BeTe in F-43m, in shear on (111) along [-1-12], other stresses relaxed by r2SCAN => effective elastic constant of the slowest sound wave at shear strain γ = 28% 5.4 GPa
MoP in P-6m2, WC-type phase, under pure shear stress on (0001) along [2-1-10] by r2SCAN (remark: past the first instability in r2SCAN) => effective elastic constant of the slowest sound wave at shear strain γ = 24.5% -90.0 GPa
FeAl in Pm-3m, in shear on (112) along [-1-11], other stresses relaxed by r2SCAN (remark: a lower, probably false magnetic state was set aside; run without spin, though a magnetic state lies lower at the highest stress) => effective elastic constant of the slowest sound wave at shear strain γ = 7% 69.9 GPa
NiGe in Pnma, MnP prototype, b < a < c setting, pure shear stress on (010) along [001], other strains free to relax by r2SCAN => effective elastic constant of the slowest sound wave at shear strain γ = 8.8% 7.4 GPa
GaSb in F-43m, constant hydrostatic P = −2 GPa, (111)[11-2] shear, other σ<sub>ij</sub> relaxed, stress and strain referenced to the state under P alone by r2SCAN => effective elastic constant of the slowest sound wave at shear strain γ = 24.5% 5.7 GPa
GeTe in R3m, polar rhombohedral structure, in hydrostatic tension by r2SCAN => stiffness of the softest long-wavelength acoustic mode at 3.5% mean linear strain 2.5 GPa
Mo<sub>3</sub>Si in Pm-3n, Cr<sub>3</sub>Si-type phase, stretched in the [110] direction under uniaxial stress conditions by r2SCAN => stiffness of the softest long-wavelength acoustic mode at a tensile strain of 12.5% 54.6 GPa, stiffness of the softest long-wavelength acoustic mode at a tensile strain of 17.5% 29.9 GPa
Cu in Fm-3m, in shear on (110) along [001], other stresses relaxed by r2SCAN (remark: past the first instability in r2SCAN) => effective elastic constant of the slowest sound wave at shear strain γ = 17.5% -1.3 GPa
ZrO2 in P42/nmc, tetragonal structure, in tension along [110], other stresses relaxed by r2SCAN (remark: past the first instability in r2SCAN) => stiffness of the softest long-wavelength acoustic mode at a tensile strain of 5% -23.2 GPa, stiffness of the softest long-wavelength acoustic mode at a tensile strain of 10% -133.7 GPa, stiffness of the softest long-wavelength acoustic mode at a tensile strain of 15% -607.2 GPa, stiffness of the softest long-wavelength acoustic mode at a tensile strain of 25% -110.1 GPa, stiffness of the softest long-wavelength acoustic mode at a tensile strain of 40% -106.1 GPa